Within r²SCAN, an In atom (bonded to 6 O at 2.07 to 2.65 Å) in InGaZnO4 (amorphous, low density, 5.53 g/cm³) (defect-free, quenched sample 6) (remark: such values missed their lab check, which had only other elements; a learned potential made the glass) is found to have a quadrupole coupling C_Q of ¹¹⁵In of 330 MHz and a field-gradient asymmetry η of 0.30.